- rucklidgeite (PbBi2Te4): r²SCAN+rVV10 mass per unit volume 7.78 g/cm3, energy relative to the most stable decomposition products -2 meV per atom, cohesive energy 2.94 eV atom⁻¹ [expt.: density 7.93 g/cm³ (trigonal, X-ray density)]
- HfPtGe (space group Pnma): DFT (r2SCAN) mass per unit volume 14.75 g/cm3, energy relative to the most stable decomposition products 112 meV per atom, cohesive energy 6.29 eV atom⁻¹, DOS(EF) 0.05 per eV per atom
- CaBeAs2 (space group I4/mmm): DFT (r2SCAN) mass per unit volume 4.34 g/cm3, energy relative to the most stable decomposition products 32 meV per atom, cohesive energy 3.68 eV atom⁻¹, DOS(EF) 0.14 per eV per atom
- ThGeTe (space group I4/mmm): DFT (r2SCAN) mass per unit volume 8.72 g/cm3, energy relative to the most stable decomposition products -90 meV per atom, cohesive energy 5.16 eV atom⁻¹, DOS(EF) 0.18 per eV per atom [expt.: ThGeTe (tetragonal): density 8.97 g/cm³ (powder, X-ray density)]
- Sr3SnS4 (space group Cmc21): DFT (r2SCAN) mass per unit volume 3.85 g/cm3, energy relative to the most stable decomposition products 4 meV per atom, cohesive energy 4.53 eV atom⁻¹
- Ba5Ga (space group P-62m): DFT (r2SCAN) mass per unit volume 4.20 g/cm3, cohesive energy 2.16 eV atom⁻¹, DOS(EF) 1.16 per eV per atom
- Sr2Cu2HfS5 (space group C2/m): DFT (r2SCAN) mass per unit volume 5.16 g/cm3, energy relative to the most stable decomposition products -25 meV per atom, cohesive energy 4.89 eV atom⁻¹
- Ra3Au (space group Immm): DFT (r2SCAN) mass per unit volume 6.06 g/cm3, cohesive energy 2.35 eV atom⁻¹, DOS(EF) 0.745 per eV per atom
- SnI (space group R-3m): r²SCAN+rVV10 mass per unit volume 4.56 g/cm3, energy relative to the most stable decomposition products 148 meV per atom, cohesive energy 2.70 eV atom⁻¹
- LuAlF6 (space group P42/mcm): DFT (r2SCAN) mass per unit volume 6.02 g/cm3, energy relative to the most stable decomposition products 75 meV per atom, cohesive energy 5.70 eV atom⁻¹
- AcSbTe4 (space group P4mm): r²SCAN+D4 mass per unit volume 7.18 g/cm3, energy relative to the most stable decomposition products 90 meV per atom, DOS(EF) 0.32 per eV per atom
- LaCuSn (space group P63/mmc): DFT (r2SCAN) mass per unit volume 7.07 g/cm3, energy relative to the most stable decomposition products -49 meV per atom, cohesive energy 4.35 eV atom⁻¹, DOS(EF) 0.16 per eV per atom
- WAl3B8 (space group Cmmm): DFT (r2SCAN) mass per unit volume 5.70 g/cm3, DOS(EF) 0.176 per eV per atom
- Ba3MnN3 (space group P63/m): r²SCAN+rVV10 mass per unit volume 5.44 g/cm3, energy relative to the most stable decomposition products -58 meV per atom, cohesive energy 4.39 eV atom⁻¹, DOS(EF) 0.32 per eV per atom
- phosphorus triiodide (space group P63): r²SCAN+rVV10 mass per unit volume 4.33 g/cm3, energy relative to the most stable decomposition products 12 meV per atom, cohesive energy 2.03 eV atom⁻¹ [expt.: density 4.18 g/cm³ (hexagonal, X-ray density)]
- YbInGa (space group P63mc): DFT (r2SCAN) mass per unit volume 8.55 g/cm3, energy relative to the most stable decomposition products 26 meV per atom, cohesive energy 3.02 eV atom⁻¹, DOS(EF) 0.29 per eV per atom